First-principles data

Crystal; Symmetry; Case; Functional; Remark; Result
tetragonal GaCu2O4; I4_1/amd, tetragonal; point defect V_{O}^0; r²SCAN; -; change in net magnetic moment per vacancy -2 Bohr magnetons
rhombohedral Ag2PdF; R3m, rhombohedral; -; r²SCAN; -; E_f -0.60 eV atom⁻¹
CuSO4; Pnma; -; r²SCAN+U+rVV10; -; "modulus of rigidity (G) 36 GPa; Young's modulus 94 GPa"
monoclinic Te3S2O15; P2_1/m, monoclinic; -; r²SCAN+D4; -; ρ_calc 4.45 g/cm^3
(0001)-oriented rhombohedral PdRuCo surface; R-3m, rhombohedral; -; r²SCAN; on (0001), next to Pd; "energy barrier for dissociating gaseous H2O on the surface (r²SCAN) 0.94 eV; r2SCAN E_act for H2O_ads dissociation 1.47 eV; ETS for H2O dissociation in r2SCAN 0.94 eV; final-state energy for H2O dissociation onto adjacent sites (r2SCAN) 0.43 eV"
rhombohedral Zr2Sc3KS6; R-3m, rhombohedral; -; r²SCAN; -; "largest site-resolved magnetic moment 0.23 Bohr magnetons; magnetisation μ0M 0.00 T; unsigned degree of spin polarisation at EF 0.00 %; E(lowest non-FM order) − E(FM) -5 meV per magnetic atom"
Li4MgZr3N6; Cm; -; r²SCAN; -; "ρ_calc 4.44 g/cm^3; signed distance to the hull of all other phases (positive above) 63 meV/atom; cohesive energy 5.18 eV atom⁻¹"
tetragonal Mg5Lu2O8; I4/mmm, tetragonal; -; r²SCAN; -; E_f -3.08 eV atom⁻¹
(100)-oriented monoclinic Zn2Ge3O8 surface; C2/c, monoclinic; -; r²SCAN; -; γ_surf 1.19 J/m^2
orthorhombic SnTiRh2; Pmma, orthorhombic; -; r²SCAN; -; magnetization M 0.00 Bohr magnetons per atom
hexagonal HfErN2; P6_3/mmc, hexagonal; -; r²SCAN; -; "ρ_calc 12.30 g/cm^3; signed distance to the hull of all other phases (positive above) 95 meV/atom; N(EF) 0.35 per eV per atom"
K2Ni2Si2O7; P63/mcm; -; r²SCAN+U; -; volume 11.2 Å^3/atom
BiCuO2; P21/m; -; r²SCAN+U+rVV10; -; "modulus of rigidity (G) 23 GPa; Young's modulus 59 GPa"
orthorhombic Cd12Hg2Au6Pd5Rh2; Cmmm, orthorhombic; -; r²SCAN; -; "ρ_calc 12.54 g/cm^3; signed distance to the hull of all other phases (positive above) 34 meV/atom; cohesive energy 2.70 eV atom⁻¹; N(EF) 0.31 per eV per atom"
monoclinic Ti4Hf2GaBiO16; P2/c, monoclinic; -; r²SCAN+rVV10; -; magnetization M 0.00 Bohr magnetons per atom
(100)-oriented A15 OsMo3 surface; -; slab: large; BEEF-vdW, on RPBE's structures; -; "BEEF-vdW nitrogen adsorption energy E_ads -1.81 eV; BEEF-vdW oxygen adsorption energy E_ads -1.54 eV; difference in adsorption energies ΔE_ads(N) − ΔE_ads(O) at the BEEF-vdW level -0.27 eV"